Computed values

Crystal & Symmetry & System & Theory & Remark & Surface energy [J/m²] \\
\hline
Bi2NiO4 & No. 130 & (001) surface, no spin & r2SCAN+U & - & 0.52 \\
SiPF7 & No. 198 & (311) surface & r2SCAN+rVV10 & - & 0.11 \\
TiSn3O8 & No. 7 & (140) surface & r2SCAN & - & 1.28 \\
PbNb2O6 & No. 162 & (0001) surface & r2SCAN & may be polar & 1.24 \\
La4Ir6O19 & I23 & (110) surface & r2SCAN & - & 1.35 \\
Li3Pb2Lu3Te8 & R-3m & (01-15) surface & r2SCAN+rVV10 & perhaps lowered by a distortion & 0.42 \\
Ba3N & No. 193 & (10-10) surface & r2SCAN+rVV10 & - & 0.27 \\
BiAsO3 & No. 4 & (001) surface & r2SCAN+D4 & - & 0.25 \\
Y2VO5 & Pnma & (210) surface & r2SCAN & - & 0.85 \\
LuTiTaO6 & No. 14 & (11-1) surface & r2SCAN & - & 1.30 \\
OsGaAl & No. 151 & (2-1-11) surface & r2SCAN & - & 1.99 \\
Li4ZnGa2 & No. 166 & (01-12) surface & r2SCAN & - & 0.74 \\
NbWGeSi3 & No. 99 & (110) surface & r2SCAN & - & 2.09 \\
Li3In2GaTe6 & No. 122 & (103) surface & r2SCAN & - & 0.36 \\
Nd14Cu2P6S7 & No. 47 & (001) surface & r2SCAN & - & 0.55 \\
LaOsGe3 & I4mm & (213) surface & r2SCAN+rVV10 & - & 1.55 \\
MgBe5N4 & No. 160 & (11-20) surface & r2SCAN & - & 1.75 \\
TaSi2 & No. 139 & (101) surface & r2SCAN & - & 2.18 \\
Sr2CdBi2 & Cmc21 & (010) surface & r2SCAN+rVV10 & - & 0.66 \\
ordered Hg0.5Zn0.5SiAs2 & No. 121 & (211) surface & r2SCAN & - & 0.51 \\
SiTe2 & No. 122 & (101) surface & r2SCAN & - & 0.38 \\
Co3PtAl4 & No. 123 & (110) surface & r2SCAN & - & 2.05 \\
SiC2 & No. 96 & (001) surface & r2SCAN & may be polar & 1.42 \\
LiMgMn2GeAs & No. 99 & (001) surface & r2SCAN & - & 0.73 \\
CaZr2MoIn2 & No. 123 & (001) surface & PBEsol & - & 1.01 \\
Sc3Ru4Sn & No. 229 & (411) surface & r2SCAN & - & 2.13 \\
K5Te & No. 59 & (011) surface & r2SCAN & perhaps lowered by a distortion & 0.09 \\
ZrRuOsSi & P4/nmm & (100) surface & r2SCAN & - & 2.21 \\
HfTi2Nb4Mo & No. 166 & (01-18) surface & r2SCAN & - & 2.15 \\
Fe5AlS8 & No. 156 & (0001) surface & r2SCAN & - & 0.04 \\
LaMgPt & No. 189 & (10-10) surface & r2SCAN & - & 1.04 \\
Ni2Al3Ge & No. 224 & (221) surface, no spin & r2SCAN & - & 1.61 \\